DFT results

formula & symmetry & system & theory & result \\
\hline
cubic ReO$_{3}$ & - & +0.5% strain applied along the [111] axis & PBEsol+SOC & density of electronic states g(E) within roughly 0.2 eV on either side of the Fermi level 0.219 states/eV per atom; mean Fermi speed 8.418 10⁵ m/s \\
Zr$_{2}$WSi$_{6}$ & C222 & in the Ta$_{2}$WSi$_{6}$ lattice & PBEsol & density of electronic states g(E) within roughly 0.2 eV on either side of the Fermi level 0.226 states/eV per atom \\